First-principles data

HSE06 gives interstitial Co in α-As2Te3 in C2/m a nearest-neighbor Co-As distance (charge state +2) of 2.55 Å and a nearest-neighbor Co-As distance (charge state -1) of 2.40 Å.